r²SCAN run on AlGaZnSiN4(102) (I-4) finished: surface energy = 2.4 J/m2
r²SCAN run on Ti5SiSb2 (I4/mcm), (001) surface finished: surface energy = 1.6 J/m2
r²SCAN run on HfTi4Mo3 (R-3m), (0001) surface finished: surface energy = 2.3 J/m2
r2SCAN+rVV10 run on AlScBr4Cl2(11-2) (C2) finished: surface energy = 0.2 J/m2
r²SCAN run on lead(II) chromate (PbCrO4) (I41/a), (112) face, spin-paired calculation finished: surface energy = 0.3 J/m2
r²SCAN run on Zn14Cu3Y2(10-11) (R-3m) finished: surface energy = 1.4 J/m2
r²SCAN run on SnGa2ZnAs4(110) (I-42m) finished: surface energy = 0.7 J/m2
r²SCAN run on normal spinel magnesium orthostannate(310) finished: surface energy = 1.9 J/m2
r²SCAN run on NaMg4V3O12 (I-42d), (112) surface (remark: may be polar) finished: surface energy = 1.1 J/m2
r2SCAN+U run on Cu5Ag3O4(100) (C2/m) finished: surface energy = 0.6 J/m2
r²SCAN run on Pb4Sn2SbAsO13 (C2), (11-1) surface (remark: may be polar) finished: surface energy = 0.9 J/m2
r²SCAN run on Ti5Sb3(10-12) (P63/mcm) finished: surface energy = 1.0 J/m2
r2SCAN+rVV10 run on SnNa2GeI3Br3(102) (P21/m) finished: surface energy = 0.2 J/m2
GGA-PBEsol run on CoNi2Si6 (C2/c), (101) surface, no spin finished: surface energy = 1.6 J/m2
r2SCAN+rVV10 run on KIn2Sb2 (R-3m), (01-12) surface finished: surface energy = 0.3 J/m2
r²SCAN run on ZnHf2N(20-21) (P63/mmc) finished: surface energy = 1.8 J/m2
GGA-PBEsol run on Ni2NdSi2(112) (I4/mmm), spin-paired calculation finished: surface energy = 1.8 J/m2
r2SCAN+rVV10 run on CdCuK2SiAs3(010) (Pm) (remark: may be polar) finished: surface energy = 0.6 J/m2
r²SCAN run on InRh2Sc(110) (Fm-3m) finished: surface energy = 1.7 J/m2
r²SCAN run on TiScB4(011) (Pmmm) finished: surface energy = 3.3 J/m2
r²SCAN run on KInTe (Pnma), (112) surface finished: surface energy = 0.2 J/m2
r²SCAN run on IrRh3Sc4(116) (I4/mmm) finished: surface energy = 2.0 J/m2
r²SCAN run on Ca3(AsO4)2 (P21/c), (010) surface finished: surface energy = 0.6 J/m2
r²SCAN run on Ba4LiGe2ON5(11-1) (P1) finished: surface energy = 0.8 J/m2
r2SCAN+rVV10 run on ordered CdTe0.5Se0.5(110) (I-42d) finished: surface energy = 0.4 J/m2
r²SCAN run on CaAgI3 (C2/c), (100) surface finished: surface energy = 0.0 J/m2
GGA-PBEsol run on Zr4N3(101) (P4/mmm) finished: surface energy = 2.1 J/m2
r²SCAN run on BeAg2GeS4(101) (I-4) finished: surface energy = 0.5 J/m2
r²SCAN run on In2Y7CN4(0001) (P-3m1) finished: surface energy = 1.2 J/m2
r²SCAN run on Sn3Ti3Sc2(10-11) (P63/mcm) (remark: perhaps lowered by a distortion) finished: surface energy = 1.0 J/m2
r²SCAN run on SiC (P3m1), (11-20) surface finished: surface energy = 3.1 J/m2; vs experiment: SiC (phase not stated): mean surface energy 2.8 J/m² (ceramic)
r²SCAN run on TiMnGdNaO6(001) (Pc) finished: surface energy = 1.4 J/m2